Ge(100)-(2×1) surface with one OH and one H per dimer (all OH on the same side of the dimer row), etch step (*Ge)2(*GeH)Ge(OH) + HF(g) → (*Ge)2(*GeH)GeF + H2O(g) (HF replacing OH), at the Ge that starts bonded to O at 1.80, Ge at 2.44, Ge at 2.45 and Ge at 2.52 Å, whose 1.80 Å bond breaks, 1.28 nm² cell by r2SCAN+rVV10 (remark: its k-points omit Γ, so the gap may be too wide) => energy of the highest occupied state of the initial slab, referenced to vacuum -5.08 eV, energy of the lowest unoccupied state of the initial slab, referenced to vacuum -3.68 eV, highest occupied eigenvalue of the reacted slab, referenced to the vacuum level, with no gas-phase products present -5.34 eV
hydroxylated monoclinic HfO2(-111) with terminal and bridging OH densities of 2.3 and 2.3 nm⁻² respectively, band of the O-H stretch of hydrogen-bonded OH bonded to two Hf (the highest in wavenumber of 3 such; one mode per cell) at the reacting site after the step O-H* + TiCl4 → O-TiCl3* + HCl, 1.3 nm² cell by r2SCAN+rVV10 (remark: such values missed their lab check in r2SCAN+rVV10; the product may have lower forms) => ν̃_harm 3588 cm-1, harmonic frequency with H replaced by D 2612 cm-1
amorphous In-Ga-O with In:Ga = 1:1, O atom (bonded to 1 In and 2 Ga; 3.92 Å from the defect) at interstitial H (charge -1; as a hydroxyl; nearest metals Ga at 2.3 Å, Ga at 2.5 Å, In at 2.6 Å, Ga at 2.6 Å and In at 2.9 Å) by HSE06 on r2SCAN geometries (remark: such values missed their lab check; a learned potential made the glass; metals trap two of the electrons, and in HSE06 such forms are almost never as stable as charge +1; includes a lasting rearrangement of the glass) => ¹⁷O quadrupolar coupling constant C_Q 3.10 MHz
H-terminated 4H-SiC(0001) (one H per surface Si atom), etch step (*C)SiF3 + HF(g) → *CH + SiF4(g) (HF breaking the last Si-C back bond; once the site has reacted with 2 HF), 0.98 nm² cell by HSE06-D3(BJ)//r2SCAN+rVV10 (remark: r2SCAN+rVV10 missed its lab check on barriers; a higher saddle may lie on the way; on the hexagonally stacked one of this polytype's two terraces; other bonds change too; the saddle covers only a later part of the step) => E(TS) − E(adsorbed reactants) 1.81 eV, transition-state energy relative to the separated reactants 1.60 eV
aqueous HF + H3PO4 etch step that breaks the Si-O bond of the SiO2 model cluster Si(OH)F2-OSiH3, 3 further explicit waters, etchant at 1 mol/L, its parts already together, associative path by PBE0-D3(BJ)/SMD//B3LYP-D4 (remark: this method missed its lab check) => ΔG of TS2 vs. separated reactants (H transfer, 25 °C) 38.5 kJ mol⁻¹, Gibbs energy ΔG of the 2nd intermediate (addition complex) relative to the infinitely separated reactants at 25 °C 38.5 kJ mol⁻¹
baddeleyite (zirconium oxide), substitutional Rh on the Zr site, charge -2, spin 1/2, about C1 symmetry, nucleus: O with 3 Zr at 2.08 to 2.16 Å, 2.56 Å from the atom with the most spin by r2SCAN on HSE06 geometries (remark: this charge is never the stable one) => ¹⁷O quadrupole coupling constant -0.61 MHz, site spin magnetisation (Voronoi-cell integration) 0.038 electrons
wurtzite CdS (P6₃mc) in which I replaces 6.25% of the S atoms, a dopant density of 1.2×10²¹ cm⁻³, periodic array of neutral dopants, at the undoped r2SCAN+rVV10 lattice, no spin-orbit coupling by LAK on r2SCAN geometries (remark: the same calculation in HSE06 missed its lab check) => c-axis electron conductivity mass of the pristine host under equivalent rigid-band n-type doping 0.490 m0, optical effective mass normal to c of the undoped host at the same electron density in the rigid-band approximation 0.518 m0
2H-aluminium nitride, substitutional Hf on the Al site complexed with a vacancy on the Al sublattice, charge 0, spin 1, about Cs symmetry, nucleus: Hf with 5 N at 1.95 to 2.60 Å, part of the defect, 4.3 Å from the atom with the most spin by DD-PBE0 on HSE06 geometries => site spin magnetisation (Voronoi-cell integration) 0.004 electrons
extra O atom at an interstitial site near the amorphous Al2O3/amorphous InGaZn4O7 interface, 0.1 Å into the amorphous Al2O3 from interface 1, bonded to 2 O at charge +2, bonded to 2 Al + 3 Zn at charge -2, Fermi level at the VBM of amorphous InGaZn4O7, against O2 molecules by HSE (remark: one site in one model; the defect moves or rebonds away from this site; not converged with the cell's size; not checked against measurements) => defect formation energy E_f for q = -1 2.77 eV
pristine GaAs(110), surface Ga atom (bonded to 3 As, and to Co of the adsorbate; 0.3 Å below the adsorbate-free surface's top heavy atom) beside intact adsorbed CoCp(CO)2, coverage 0.74 per nm² by HSE06 ΔSCF on r2SCAN+rVV10 geometries (remark: its lab check passed, but had no case like this; its calibration, in a metal, may not carry over) => BE(Ga 2p3/2) relative to E_vac of the surface prior to adsorption (single-line experimental calibration) 1122.00 eV
amorphous In-Zn oxide (In:Zn = 1:2), Zn atom (bonded to 5 O; 3.01 Å from the defect) at an O vacancy holding one H (charge -1; as H on metal; the missing O was bonded to 3 In and 2 Zn; nearest metals In at 1.8 Å, Zn at 2.1 Å, In at 2.3 Å, In at 2.8 Å and Zn at 2.9 Å) by LAK on r2SCAN geometries (remark: such values missed their lab check; a learned potential made the glass; it may ionize in a larger cell; metals trap two of the electrons, and in HSE06 such forms are almost never as stable as charge +1) => ⁶⁷Zn quadrupole coupling constant (C_Q) -9.5 MHz
short-circuited TiN(111)/ZrO2(001)/TiN(111) capacitor with a polar Pca2_1 film and Ti-terminated electrodes, 8 cation planes thick, rock-salt TiN strained to fit the film, abrupt single-domain model, polarization counted from cubic fluorite, with 1/2 O removed and 1/2 F added for each outermost cation at its top interface, at the bottom electrode by r2SCAN+rVV10 (remark: this method missed its lab check; a band edge is near the Fermi level in r2SCAN+rVV10, so carriers may spill into the film; includes any change in the interface's bonding) => λ_eff 0.058 Å
dissociation of adsorbed (CH3)2NNH2 into adsorbed CH3N(CH2)NH2 and H on Rh(111) with 1.9 preadsorbed Cp ligands per nm², 1.57 nm² cell by rev-vdW-DF2 (remark: this method missed its lab check on clean surfaces' barriers; the clean surface's cell may differ in width) => transition-state energy relative to that on the clean surface, both referenced to the gas phase 0.47 eV
rhombohedral LaAlO3 [R-3c], Ca on La's site next to Mg on Al's site, in its lowest form at each charge by HSE (remark: the pair may not be bound; not checked against measurements) => ε(0/-2) − Ev 0.69 eV
the reaction Ru(C2H5)Cp(CO)2* + H* → RuCp(CO)2* + C2H6* on Ru(10-15) precovered with 11.8 H per nm², 1.69 nm² cell by rev-vdW-DF2 (remark: this method missed its lab check on clean surfaces' barriers; it binds differently on the clean surface; the clean surface's cell may differ in width) => transition-state energy relative to that on the clean surface, both referenced to the gas phase 0.76 eV
amorphous In-Ga-Zn oxide (In:Ga:Zn = 1:1:4), Zn atom (bonded to 5 O; to 4 O without the defect; 2.64 Å from the defect) at interstitial H (charge -1; as a hydroxyl; nearest metals Ga at 2.5 Å, Zn at 2.6 Å, Zn at 2.6 Å, Zn at 2.9 Å and Ga at 2.9 Å) by HSE06 on r2SCAN geometries (remark: such values missed their lab check; a learned potential made the glass; it may ionize in a larger cell; metals trap two of the electrons, and in HSE06 such forms are almost never as stable as charge +1; the sign means little, as η is near 1) => ⁶⁷Zn quadrupole coupling constant (C_Q) 19.7 MHz
Ir(Me-amd)(CO)2 adsorbed on Ir(111) precovered with 5.6 CO per nm², 1.61 nm² cell, Me-amd: N,N'-dimethylacetamidinate by rev-vdW-DF2 (remark: this method missed its lab check on clean surfaces) => E_ads (negative if bound) -2.56 eV, adsorption energy difference from the bare surface (positive if weaker) 0.83 eV
amorphous In-Ga-Zn oxide (In:Ga:Zn = 1:2:1), Zn atom (bonded to 4 O; 2.80 Å from the defect) at an O vacancy (charge +2; the missing O was bonded to 1 In and 2 Ga; nearest metals In at 2.4 Å, Ga at 2.4 Å, Zn at 2.7 Å, Zn at 2.8 Å and Zn at 3.0 Å) by HSE06 on r2SCAN geometries (remark: such values missed their lab check; a learned potential made the glass) => ⁶⁷Zn quadrupole coupling constant (C_Q) -15.8 MHz
polar orthorhombic (Pca21) HfO2 with Si on 6.25% of the cation sites and Sn on 6.25% of the cation sites, stress-free, one quasi-random Hf28Si2Sn2O64 cell by HSE06 on r2SCAN+rVV10 geometries (remark: not checked against measurements; the polar phase is strongly distorted) => calculated band-gap energy (counting any defect levels) 5.8 eV
hafnium(IV) silicate (HfSiO4) [I41/amd], substitutional F on the O site complexed with substitutional Ti on the Hf site, charge -1, spin 1, about Cs symmetry, nucleus: Si with 4 O at 1.61 to 1.64 Å, 3.61 Å from the atom with the most spin by PBEsol on HSE06 geometries => site spin magnetisation (Voronoi-cell integration) 0.004 electrons
amorphous In-Ga-O with In:Ga = 1:2, In atom (bonded to 6 O; 3.36 Å from the defect) at interstitial H (charge +1; as a hydroxyl; nearest metals Ga at 2.4 Å, Ga at 2.4 Å, Ga at 3.0 Å, Ga at 3.1 Å and In at 3.4 Å) by r²SCAN (remark: not checked against measurements; a learned potential made the glass; without the cell's charged background, about 0.2 eV higher per unit of positive charge; with the core hole its sign may differ) => initial-state In 1s core-level shift (CLS) from the mean In binding energy in the defect-free film -0.21 eV, In 1s binding energy shift without final-state effects, relative to the same atom in the absence of the defect 0.06 eV
(111)-oriented BaTiO3/CaTiO3 perovskite superlattice, 2 and 2 cation planes in turn, stress-free, space group R3 by GGA-PBEsol (remark: not checked against measurements) => lowest Γ-point optical phonon frequency (40-atom cell, no LO-TO splitting) 93 cm-1, frequency of the hardest optical Γ mode in the 40-atom cell with no LO-TO correction 799 cm-1
Cu diffusion along the coincidence interface of Ru(0001) with Ti(0001), matched at 16:13 surface cells, rotated by 13.9°, Ti strained by 2.2% and 2.2% by RPBE (remark: the same calculation in r2SCAN missed its lab check; an idealized interface; metastable, as the host can rebuild around the defect) => [2-1-10] diffusion activation energy, migration plus any defect formation 1.81 eV, [01-10] diffusion activation energy, migration plus any defect formation 1.81 eV, minimum activation energy over directions, referenced to bulk diffusion -2.63 eV, segregation-corrected activation energy difference, Qgb + E_seg − Q_bulk (easiest direction) -3.18 eV
β-trisilicon tetranitride, substitutional Hf on the Si site complexed with a Si antisite on the N site, in its lowest form at each charge by HSE (remark: the pair may not be bound; not checked against measurements) => relaxation volume for q = -1, EF at the VBM 14.1 Å³, relaxation volume in charge state -1 with the Fermi level at the conduction band minimum 11.9 Å³, formation energy shift per percent of tensile biaxial (001) strain, q = -1, at EF = EV -351 meV/%, strain sensitivity of the defect formation energy under [100] uniaxial tensile stress, signed minimum over orientations (q = -1, Fermi level at VBM) -184 meV/%, max. dE_f/dε over orientations (uniaxial stress ∥ [100], tensile ε > 0, q = -1, EF = E_VBM) 26 meV/%